{"formula": "LiSbTeO6", "sg": "P312", "xc": "r2SCAN, of the electrons alone", "optical refractive index": 1.836, "birefringence Δn": 0.257}
{"formula": "Ba2CaF6", "sg": "P-3m1", "xc": "r2SCAN, of the electrons alone, at long wavelengths", "optical refractive index": 1.504, "birefringence Δn": 0.005}
{"formula": "LiZnSi2P", "sg": "R3m", "xc": "r2SCAN, of the electrons alone", "optical refractive index": 3.498, "birefringence Δn": 0.150}
{"formula": "Na2HfF6", "sg": "P-31m", "xc": "r2SCAN, of the electrons alone, at long wavelengths", "optical refractive index": 1.416, "birefringence Δn": 0.004}
{"formula": "AlTaO4", "sg": "P-421m", "xc": "r2SCAN, of the electrons alone, at long wavelengths", "optical refractive index": 2.081, "birefringence Δn": 0.048}
{"formula": "ZrSnF6", "sg": "R-3", "xc": "r2SCAN, of the electrons alone, at long wavelengths", "optical refractive index": 1.540, "birefringence Δn": 0.009}
{"formula": "Lu3GaZr2F20", "sg": "P1", "xc": "r2SCAN, of the electrons alone, at long wavelengths", "optical refractive index": 1.490, "birefringence Δn": 0.009}
{"formula": "LiScSe2", "sg": "I41/amd", "xc": "r2SCAN, of the electrons alone, at long wavelengths", "optical refractive index": 2.784, "birefringence Δn": 0.078}
{"formula": "K3Al2V3O12", "sg": "Ia-3d", "xc": "r2SCAN, of the electrons alone, at long wavelengths", "optical refractive index": 1.880, "birefringence Δn": 0.000}
{"formula": "AlSbO4", "sg": "I41md", "xc": "r2SCAN, of the electrons alone, at long wavelengths", "optical refractive index": 1.915, "birefringence Δn": 0.058}
{"formula": "LiF", "sg": "P4/mmm", "xc": "r2SCAN, of the electrons alone, at long wavelengths", "optical refractive index": 1.263, "birefringence Δn": 0.022, "experiment": "LiF (Fm-3m): refractive index = 1.39 (at 580 nm)"}
{"formula": "K5BiMoO4", "sg": "P21", "xc": "r2SCAN, of the electrons alone, at long wavelengths", "optical refractive index": 2.204, "birefringence Δn": 0.206}
{"formula": "CsKLiGaF6", "sg": "P4/nmm", "xc": "r2SCAN, of the electrons alone, at long wavelengths", "optical refractive index": 1.477, "birefringence Δn": 0.004}
{"formula": "PbSc2Br6Cl2", "sg": "P2", "xc": "r2SCAN, of the electrons alone, at long wavelengths", "optical refractive index": 1.987, "birefringence Δn": 0.144}
{"formula": "cubic CaF2", "xc": "r2SCAN, of the electrons alone, at long wavelengths", "optical refractive index": 1.480, "birefringence Δn": 0.000, "experiment": "refractive index = 1.434 (fluorite, visible light); CaF2 (Fm-3m): size of the birefringence = 0.0025 (evaporated film, from columnar microstructure, optic axis normal to film)"}
{"formula": "RaSbO3", "sg": "Fm-3m", "xc": "r2SCAN, of the electrons alone, at long wavelengths", "optical refractive index": 2.462, "birefringence Δn": 0.000}
{"formula": "LiScS2", "sg": "R-3m", "xc": "r2SCAN, of the electrons alone, at long wavelengths", "optical refractive index": 2.481, "birefringence Δn": 0.338}
{"formula": "Mg(SCN)2", "sg": "P21/c", "xc": "r2SCAN, of the electrons alone, at long wavelengths", "optical refractive index": 1.832, "birefringence Δn": 0.517}
{"formula": "TaOCl2", "sg": "C2/m", "xc": "HSE06+D3, of the electrons alone, at long wavelengths", "optical refractive index": 2.144, "birefringence Δn": 0.513}
{"formula": "HF", "sg": "Cmc21", "xc": "r2SCAN, of the electrons alone, at long wavelengths", "optical refractive index": 1.330, "birefringence Δn": 0.132}
{"formula": "Na2PdF6", "sg": "P321", "xc": "r2SCAN, of the electrons alone, at long wavelengths", "optical refractive index": 1.504, "birefringence Δn": 0.033}
{"formula": "NaCu3Te2", "sg": "R-3m", "xc": "r2SCAN, of the electrons alone", "optical refractive index": 3.173}
{"formula": "AgBr", "sg": "Cmcm", "xc": "r2SCAN, of the electrons alone", "optical refractive index": 2.378, "birefringence Δn": 0.179, "experiment": "AgBr (Fm-3m): refractive index = 2.2 (mid-IR optics)"}
{"formula": "Ca2TiO4", "sg": "Pbca", "xc": "PBEsol, of the electrons alone, at long wavelengths", "optical refractive index": 2.239, "birefringence Δn": 0.076}
{"formula": "LiNbRhTl", "sg": "F-43m", "xc": "r2SCAN, of the electrons alone, at long wavelengths", "optical refractive index": 5.040, "birefringence Δn": 0.000}
{"formula": "BaCN2", "sg": "I4/mcm", "xc": "r2SCAN, of the electrons alone, at long wavelengths", "optical refractive index": 1.922, "birefringence Δn": 0.192}
{"formula": "RbAlSiO4", "sg": "Pna21", "xc": "r2SCAN, of the electrons alone, at long wavelengths", "optical refractive index": 1.544, "birefringence Δn": 0.005, "experiment": "refractive index = 1.53 (at 589 nm, in the basal plane)"}
{"formula": "KB5C", "sg": "Pm", "xc": "r2SCAN, of the electrons alone, at long wavelengths", "optical refractive index": 2.397, "birefringence Δn": 0.039}
{"formula": "V2O5", "sg": "P212121", "xc": "r2SCAN, of the electrons alone, at long wavelengths", "optical refractive index": 2.258, "birefringence Δn": 0.029, "experiment": "V2O5 (Pmmn): refractive index = 2.42"}
{"formula": "NaNO3", "sg": "Ama2", "xc": "r2SCAN, of the electrons alone", "optical refractive index": 1.484, "birefringence Δn": 0.219, "experiment": "NaNO3 (nitratine, R-3c): refractive index = 1.5 (at 589 nm, mean refractive index); NaNO3 (nitratite, R-3c): size of the birefringence = 0.251 (at 589 nm, uniaxial negative)"}
{"formula": "KHClF", "sg": "Ima2", "xc": "r2SCAN, of the electrons alone, at long wavelengths", "optical refractive index": 1.463, "birefringence Δn": 0.060}
{"formula": "Ho9Ti6TaO28", "sg": "R-3m", "xc": "r2SCAN, of the electrons alone, at long wavelengths", "optical refractive index": 2.250, "birefringence Δn": 0.084}